DFT results

formula & space group & method & net magnetic moment [μB/atom] \\
\hline
triclinic silver fluoride (Ag3F8) & #2 & HSE06 hybrid DFT & 0.09 \\
orthorhombic lanthanum scandium molybdenum oxide (LaScMoO6) & #18 & r2SCAN+rVV10 & 0.00 \\
NaLaVO4 & P4/nmm & r2SCANh & 0.00 \\
La2NS & P63/mmc & r2SCAN+rVV10 & 0.00 \\
RbBaLaWO6 & F-43m & r2SCAN meta-GGA & 0.00 \\
monoclinic thallium manganese sulfide (TlMnS2) & #12 & r2SCAN meta-GGA & 0.00 \\
NiB & I4/mmm & r2SCAN meta-GGA & 0.00 \\
WNi3P2 & P21/m & DFT (PBE) & 0.00 \\
MnFeSb & F-43m & r2SCAN meta-GGA & 0.67 \\
monoclinic lithium nickel tin oxide (Li2NiSnO4) & #10 & r2SCAN+U & 0.00 \\
AuO & I41/a & r2SCAN+rVV10 & 0.00 \\
β-AgMgSb & - & r2SCAN meta-GGA & 0.00 \\